DFT results

Ti4WRu3 (P4/mmm); PET-MAD-S 1.6 (machine-learned potential); lowest zone-center optical phonon frequency (negative if imaginary): 70.50 cm⁻¹
MnCo2Al (Fm-3m, no. 225), Zn_{Mn} defect, 1 in 8; PBEsol; substitution energy E_sub: 0.45 eV
Ti4Ni2P3 (Amm2, no. 38); HISS; density of states within about 0.4 eV of the Fermi energy: 0.336 states/eV per atom
IrPtTe6(10-10) slab (R-3, no. 148), 9.4 Å film; r²SCAN; workfunction: 4.84 eV
ZrPd4Al3 (R-3m, no. 166); PBEsol; cell volume per atom: 15.3 Å^3/atom
La4Sc(110) slab (I4/mmm, no. 139), 10.2 Å film; r²SCAN+SOC; calculated band gap: 0.00 eV
Pt3AuZn4(110) slab (P4/mmm, no. 123), 10.1 Å film; PBEsol (remark: doubtful); density of states within about 0.2 eV of the Fermi energy: 0.390 states/eV per atom
La2HfRh4Ge3 (P-4m2, no. 115); r²SCAN; density of states within about 0.4 eV of the Fermi energy: 0.547 states/eV per atom
Sc2BiS(11-20) slab (R-3m, no. 166), 7.6 Å film; PBEsol; surface formation energy: 0.98 J m⁻²
Co4Ni(010) slab (Immm, no. 71), 7.0 Å film; HSE06; calculated band gap: 0.00 eV
Na2SrSnCl6 (R3, no. 146), neutral V_{Na} defect (site 1 of 2), 30-atom cell, from the pure elements; PET-OMat-S (machine-learned potential); E_f: 3.34 eV
edgarite (Nb3FeS6), neutral H_{i} defect, 40-atom cell; PBEsol+DMFT; largest local d moment surviving at long times in the paramagnet: 2.729 μB; maximum instantaneous local moment of a d shell: 2.905 μB